Calculations on Sn4S4SeTe3 (space group P3m1) (+2% biaxial strain in the (0001) plane) with r2SCAN+D3(BJ) yield an out-of-plane strain ε_⊥ for the (0001) orientation of -1.778 %.

With r²SCAN, we obtain for Ir2CoPdSi2 (space group P3m1) (biaxial ε_∥ = -2%, (0001) plane) an out-of-plane strain ε_⊥ for the (0001) orientation of 3.007 %.

Calculations on HfW2O8 (space group P-3m1) (+2% biaxial strain in the (0001) plane) with rev-vdW-DF2 yield an out-of-plane strain ε_⊥ for the (0001) orientation of -7.928 %.

With HSE, we obtain for double perovskite MgLa2GeO6 (biaxial ε_∥ = -3%, (0001) plane) an out-of-plane strain ε_⊥ for the (0001) orientation of 1.900 %.

With GGA-PBEsol, we obtain for Mn3GaVSe8 (space group R3m) (biaxial ε_∥ = +1%, (0001) plane) (remark: doubtful) an out-of-plane strain ε_⊥ for the (0001) orientation of -0.157 %.

With r²SCAN, we obtain for PtP (space group R-3m) (biaxial ε_∥ = -4.5%, (0001) plane) an out-of-plane strain ε_⊥ for the (0001) orientation of 16.31 %.

With GGA-PBEsol, we obtain for CsScMnI6 (space group P312) (biaxial ε_∥ = +1.5%, (0001) plane) an out-of-plane strain ε_⊥ for the (0001) orientation of -1.922 %.

With r²SCAN, we obtain for Cr2Se3 (space group P-31c) (+1% biaxial strain in the (0001) plane) an out-of-plane strain ε_⊥ for the (0001) orientation of -0.755 %.